{"compound": "Cu(H2PO2)2", "space_group": "Pbca", "method": "r2SCAN+rVV10", "Bader volume averaged over Cu sites [Å^3]": 9.7, "Bader volume averaged over H sites [Å^3]": 9.0, "Bader volume averaged over P sites [Å^3]": 4.7, "Bader volume averaged over O sites [Å^3]": 14.5}
{"compound": "Y4Ni2Ga5", "space_group": "P2/m", "method": "r2SCAN", "Bader volume averaged over Y sites [Å^3]": 16.0, "Bader volume averaged over Ni sites [Å^3]": 18.9, "Bader volume averaged over Ga sites [Å^3]": 24.1}
{"compound": "KSrF3", "space_group": "Pnma", "method": "r2SCAN", "Bader volume averaged over K sites [Å^3]": 20.4, "Bader volume averaged over Sr sites [Å^3]": 17.1, "Bader volume averaged over F sites [Å^3]": 18.9}
{"compound": "V3Mn", "space_group": "R-3m", "method": "r2SCAN", "Bader volume averaged over V sites [Å^3]": 12.1, "Bader volume averaged over Mn sites [Å^3]": 15.5}
{"compound": "TlYGeTe3", "space_group": "P21/m", "method": "r2SCAN+rVV10", "Bader volume averaged over Tl sites [Å^3]": 31.1, "Bader volume averaged over Y sites [Å^3]": 16.2, "Bader volume averaged over Ge sites [Å^3]": 21.4, "Bader volume averaged over Te sites [Å^3]": 43.3}
{"compound": "TeS7Br2", "space_group": "Pnma", "method": "r2SCAN+rVV10", "Bader volume averaged over Te sites [Å^3]": 25.6, "Bader volume averaged over S sites [Å^3]": 25.8, "Bader volume averaged over Br sites [Å^3]": 34.7}
{"compound": "KTl2In3F12", "space_group": "R-3m", "method": "r2SCAN", "Bader volume averaged over K sites [Å^3]": 19.3, "Bader volume averaged over Tl sites [Å^3]": 35.5, "Bader volume averaged over In sites [Å^3]": 11.2, "Bader volume averaged over F sites [Å^3]": 16.7}
{"compound": "KTlZnCl6", "space_group": "P312", "method": "r2SCAN+rVV10", "Bader volume averaged over K sites [Å^3]": 21.6, "Bader volume averaged over Tl sites [Å^3]": 17.7, "Bader volume averaged over Zn sites [Å^3]": 10.3, "Bader volume averaged over Cl sites [Å^3]": 32.2}
{"compound": "ordered FeI2.5Br0.5", "space_group": "P1", "method": "r2SCAN+U+rVV10", "Bader volume averaged over Fe sites [Å^3]": 14.1, "Bader volume averaged over I sites [Å^3]": 47.2, "Bader volume averaged over Br sites [Å^3]": 41.2}
{"compound": "Na3Sr2NbSe6", "space_group": "C2/m", "method": "r2SCAN+rVV10", "Bader volume averaged over Na sites [Å^3]": 9.8, "Bader volume averaged over Sr sites [Å^3]": 18.8, "Bader volume averaged over Nb sites [Å^3]": 13.7, "Bader volume averaged over Se sites [Å^3]": 38.4}
{"compound": "SrAgSn", "space_group": "Imm2", "method": "r2SCAN", "Bader volume averaged over Sr sites [Å^3]": 20.1, "Bader volume averaged over Ag sites [Å^3]": 28.1, "Bader volume averaged over Sn sites [Å^3]": 33.6}
{"compound": "Y6In3O", "space_group": "Cmc21", "method": "r2SCAN", "Bader volume averaged over Y sites [Å^3]": 22.1, "Bader volume averaged over In sites [Å^3]": 42.1, "Bader volume averaged over O sites [Å^3]": 14.6}
{"compound": "MgIrNbO6", "space_group": "P42nm", "method": "r2SCAN", "Bader volume averaged over Mg sites [Å^3]": 4.7, "Bader volume averaged over Ir sites [Å^3]": 11.2, "Bader volume averaged over Nb sites [Å^3]": 9.0, "Bader volume averaged over O sites [Å^3]": 12.5}
{"compound": "CsAlP2O7", "space_group": "P21/c", "method": "r2SCAN", "Bader volume averaged over Cs sites [Å^3]": 32.7, "Bader volume averaged over Al sites [Å^3]": 3.2, "Bader volume averaged over P sites [Å^3]": 2.7, "Bader volume averaged over O sites [Å^3]": 15.1}
{"compound": "Sc4Rh5Ga", "space_group": "P4/mmm", "method": "r2SCAN", "Bader volume averaged over Sc sites [Å^3]": 9.9, "Bader volume averaged over Rh sites [Å^3]": 21.4, "Bader volume averaged over Ga sites [Å^3]": 12.3}
{"compound": "LiCaPaS4", "space_group": "Imma", "method": "r2SCAN+rVV10", "Bader volume averaged over Li sites [Å^3]": 4.3, "Bader volume averaged over Ca sites [Å^3]": 13.1, "Bader volume averaged over Pa sites [Å^3]": 18.8, "Bader volume averaged over S sites [Å^3]": 34.9}
{"compound": "K3PaPu2S6", "space_group": "C2/m", "method": "r2SCAN+rVV10", "Bader volume averaged over K sites [Å^3]": 20.9, "Bader volume averaged over Pa sites [Å^3]": 20.7, "Bader volume averaged over Pu sites [Å^3]": 21.6, "Bader volume averaged over S sites [Å^3]": 32.5}
{"compound": "Tl2PbCr2O8", "space_group": "R-3m", "method": "r2SCAN", "Bader volume averaged over Tl sites [Å^3]": 25.5, "Bader volume averaged over Pb sites [Å^3]": 20.8, "Bader volume averaged over Cr sites [Å^3]": 7.1, "Bader volume averaged over O sites [Å^3]": 15.1}
{"compound": "YBi4S7", "space_group": "Cm", "method": "r2SCAN+rVV10", "Bader volume averaged over Y sites [Å^3]": 14.7, "Bader volume averaged over Bi sites [Å^3]": 23.5, "Bader volume averaged over S sites [Å^3]": 28.4}
{"compound": "TiCoCuGa", "space_group": "F-43m", "method": "r2SCAN", "Bader volume averaged over Ti sites [Å^3]": 9.8, "Bader volume averaged over Co sites [Å^3]": 14.3, "Bader volume averaged over Cu sites [Å^3]": 13.6, "Bader volume averaged over Ga sites [Å^3]": 13.9}
{"compound": "VWMn4", "space_group": "F-43m", "method": "r2SCAN", "Bader volume averaged over V sites [Å^3]": 10.6, "Bader volume averaged over W sites [Å^3]": 17.9, "Bader volume averaged over Mn sites [Å^3]": 11.9}
{"compound": "Cs2HgSn3Se8", "space_group": "P212121", "method": "r2SCAN+rVV10", "Bader volume averaged over Cs sites [Å^3]": 40.7, "Bader volume averaged over Hg sites [Å^3]": 26.5, "Bader volume averaged over Sn sites [Å^3]": 20.7, "Bader volume averaged over Se sites [Å^3]": 37.1}
{"compound": "CaPd2Zn9", "space_group": "I41/amd", "method": "r2SCAN", "Bader volume averaged over Ca sites [Å^3]": 14.5, "Bader volume averaged over Pd sites [Å^3]": 19.3, "Bader volume averaged over Zn sites [Å^3]": 15.2}
{"compound": "Tm2Co12P7", "space_group": "P-6", "method": "r2SCAN", "Bader volume averaged over Tm sites [Å^3]": 12.9, "Bader volume averaged over Co sites [Å^3]": 10.3, "Bader volume averaged over P sites [Å^3]": 13.6}